[LDA] triclinic Ag₅In₄ [No. 2], neutral vacant In site (VIn) (next to 9 Ag and 3 In), 36-atom supercell: density of states within about 0.4 eV of the Fermi energy = 0.335 states/eV per atom
[HSE06] WRuCu2Al6 [Amm2]: density of states within about 0.4 eV of the Fermi energy = 0.352 states/eV per atom
[PBEsol] δ-Pd₂Al₃, Pb-on-Al substitution (PbAl) (11-fold site), 1-in-27 replacement: density of states within about 0.4 eV of the Fermi energy = 0.242 states/eV per atom
[SG4] cubic AuInSn [No. 216], Ga-on-In substitution (GaIn), 1-in-8 replacement (remark: doubtful): density of states within about 0.4 eV of the Fermi energy = 0.333 states/eV per atom
[WC] tetragonal MgNi₄Ag₄ [No. 139]: density of states within about 0.4 eV of the Fermi energy = 1.093 states/eV per atom, spin polarization near EF = -25.95 %, maximum spin magnetic moment on a single atom = 0.243 Bohr magnetons
[LDA] hexagonal Ag₂In [No. 189], Al-on-In substitution (AlIn) (site 1 of 2), 1-in-9 replacement (remark: doubtful: the k-mesh, or the interpolation on it, may be too coarse): density of states within about 0.4 eV of the Fermi energy = 0.294 states/eV per atom
[HSEsol] Sn4S5Te3 [P3m1], Sb substituting for S (site 4 of 5), 1 in 15: density of states within about 0.4 eV of the Fermi energy = 0.255 states/eV per atom
[HSE06] tetragonal Ca₂Cu₄Si₃P [No. 99]: density of states within about 0.4 eV of the Fermi energy = 0.200 states/eV per atom
[r²SCAN] orthorhombic Ni₅Al [No. 59]: density of states within about 0.4 eV of the Fermi energy = 0.943 states/eV per atom, spin polarization near EF = -51.74 %, maximum spin magnetic moment on a single atom = 0.463 Bohr magnetons
[PBEsol] triclinic Ba₃PdSn₃ [No. 2], neutral H in an interstitial position (Hᵢ), 28-atom supercell: density of states within about 0.4 eV of the Fermi energy = 0.575 states/eV per atom
[r2SCAN-L] spinel Mg₂VO₄, Cl-on-O substitution (Cl_O), 1-in-16 replacement: density of states within about 0.4 eV of the Fermi energy = 0.324 states/eV per atom, spin polarization near EF = 99.81 %, total magnetization of the cell = 5 Bohr magnetons, maximum spin magnetic moment on a single atom = 1.673 Bohr magnetons
[rev-vdW-DF2] triclinic Ti₂Al₅ [No. 2]: density of states within about 0.4 eV of the Fermi energy = 0.611 states/eV per atom
[PBEsol] TaMo8 [I4/mmm], Pb substituting for Mo (next to 6 Mo and 2 Ta), 1 in 24: density of states within about 0.4 eV of the Fermi energy = 0.614 states/eV per atom
[r²SCAN] tetragonal HfPd₂Ag [No. 123], Ta-on-Hf substitution (TaHf), 1-in-8 replacement: density of states within about 0.4 eV of the Fermi energy = 0.384 states/eV per atom
[r²SCAN] orthorhombic Sc₄CdGa₁₁ [No. 40], large pair separation: density of states within about 0.4 eV of the Fermi energy = 0.322 states/eV per atom, defect–defect interaction energy (negative if attractive) = 0.040 eV
[r²SCAN] trigonal HfTi₃As₂P₂ [No. 156], C-on-P substitution (CP) (next to 6 Ti), 1-in-8 replacement: density of states within about 0.4 eV of the Fermi energy = 0.395 states/eV per atom